| Crystal | Space group | System | Theory | Remark | Result |
|---|---|---|---|---|---|
| beta-trisilicon tetranitride | - | (Hᵢ + B_Si) complex, spin-polarized, total moment 0 μB at charge state 0 and 1 μB at charge state -1, not the lowest-energy structure but a metastable one at charge state 0 | HISS | a lower electronic state was found; one charge is never the lowest (negative U); from an extrapolated curve; such values missed their lab check | relaxation energy (charge -1, from the geometry of charge 0) 2.57 eV |
| TiN(100) (clean surface) | - | Si atom (bonded to 2 H and 2 Cl, and to N of the surface) of intact adsorbed SiH2Cl2, surface concentration Γ = 0.86 nm⁻² | r2SCAN ΔSCF on r2SCAN+rVV10 geometries | its lab check passed, but had no case like this; at best metastable, as a reacted form is lower | core-level Si 2p3/2 binding energy (from the Fermi level, calibrated to one measured line) 101.93 eV |
| alpha-Al2O3 | R-3c | P on O's site, charge 0, spin 1/2, about C2 symmetry, nucleus: Al with 6 O at 1.86 to 1.97 Å, 4.71 Å from the atom with the most spin, mean of 2 alike | PBEsol on HSE06 geometries | the isotropic part lacks core polarization | isotropic ²⁷Al hyperfine coupling a 14.1 MHz; axial ²⁷Al hyperfine coupling b (A∥ = a + 2b) 1.46 MHz |
| the reaction CHOH* → CH* + OH* on Si-terminated tetragonal WSi2(112) | - | - | r2SCAN+rVV10//rev-vdW-DF2 | the same calculation in rev-vdW-DF2 missed its lab check; the surface itself rearranges | activation barrier from the adsorbed reactant 0.54 eV |
| TiB2 | P6/mmm | dissolved Ag, rich limits set by the pure elements or spontaneous vacancies, ignoring other compounds | PBEsol on r2SCAN geometries | the same calculation in r2SCAN missed its lab check; may not be converged with the cell's size; this route is in doubt | equilibrium activation energy of diffusion by Ti vacancies, from its most stable site (Ti-rich) 12.01 eV; equilibrium activation energy of diffusion by Ti vacancies, from its most stable site (B-rich) 7.39 eV |
| Ru(0001) (clean surface) | - | reaction HfCp(NMe2)3 → C11H22HfN3* + H* (by C-H scission; HfCp(NMe2)3 = (cyclopentadienyl)tris(dimethylamido)hafnium) at a full inhibitor layer of trimethylamine (bound by NMe3 → C3H8N* + ½ H2; 3.2 per nm²), surface cell area 1.57 nm², p = 10 Pa | transition-state theory on rev-vdW-DF2//r2SCAN+rVV10 | not checked against measurements; an unconfirmed saddle; assumes that the H is carried off; the inhibitors move aside, over an unknown barrier; with estimated vibrations | log10 of the net rate per site in s⁻¹, ignoring competing reactions (150 °C) -15.1; log10 of the net rate per site in s⁻¹, ignoring competing reactions (250 °C) -13.6; log10 of the net rate per site in s⁻¹, ignoring competing reactions (350 °C) -12.5 |
| fluorine-on-oxygen substitutional defect in amorphous indium-gallium-zinc oxide (In:Ga:Zn molar ratio of 2:1:3) | - | Fermi level at the conduction-band minimum, relative to ½F₂ and ½O₂ | HSE06 | a learned potential made the glass; not checked against measurements; some of its traps are shallow in r2SCAN, and may ionise in a larger cell | standard deviation over sites of the formation energy (charge -1) 0.43 eV |
| amorphous HfO2 with 6.7 OH per nm² | - | reaction O-[C8H11O2Si]* + Hf(NMe2)4 → O-Hf(NMe2)3* + [C8H11O2Si]NMe2* (Hf(NMe2)4 = tetrakis(dimethylamido)hafnium) at a full inhibitor layer of trimethoxy(phenyl)silane (bound by SiPh(OMe)3 + H* → SiC8H11O2* + CH4O; 2.5 per nm²), less one molecule per cell,, 1.19 nm² cell | rev-vdW-DF2//r2SCAN+rVV10 | not checked against measurements; an unconfirmed saddle; one patch of a glass that a learned potential made; the reference layer relaxed to a lower form | transition-state energy (relative to the separated reactants) 0.67 eV; activation barrier (from the adsorbed state) 1.49 eV |
| amorphous SiO2 with 4.1 OH per nm² | - | band of the Si-O stretch of OH bonded to Hf and Si (one mode per cell) at the reacting site before the step O-H* + O-HfCl3* → (O)2HfCl2* + HCl (earlier: HfCl4 binds at O-H and loses Cl as HCl), 1.5 nm² cell | GGA-PBEsol | not checked against measurements; one small patch, and a learned potential made the glass; rough, from few k-points | infrared intensity (per cell, summed over both in-plane directions) 180 km/mol |
| initially unpassivated palladium (110) surface with chlorine adsorbed to an areal density of 2.3 atoms/nm² | - | reaction HCl(g) → Cl(surface) + 1/2 H2(g), in-plane supercell area: 0.86 nm2 | RPBE//r2SCAN+rVV10 | r2SCAN+rVV10 missed its lab check; its electronic state is in doubt; r2SCAN+rVV10's magnetism here may be an artefact | mean reaction energy (from zero up to this coverage) -0.60 eV |
| wurtzite Zn0.67Mg0.33O with Li on 4.17% of the cation sites and compensating vacancies on 2.08% of the O sites | - | stress-free, one quasi-random Zn30Mg16Li2O47 cell | GGA-PBEsol | not checked against measurements | lattice constant a 3.253 Å; lattice constant c 5.169 Å |
| amorphous In-Ga-Zn-O (In:Ga:Zn = 1:4:1) | - | Ga atom (bonded to 4 O; 3.62 Å from the defect) at an O vacancy (charge +2; the missing O was bonded to 1 In and 2 Ga; nearest metals In at 2.2 Å, Ga at 2.7 Å, Ga at 2.8 Å, In at 3.3 Å and Ga at 3.5 Å) | r²SCAN | not checked against measurements; a learned potential made the glass; without the cell's charged background, about 0.2 eV higher per unit of positive charge; with the core hole its sign may differ | initial-state Ga 1s binding-energy shift (relative to its element's mean in the defect-free film) 0.31 eV; initial-state Ga 1s binding-energy shift (relative to the same atom without the defect) 0.15 eV |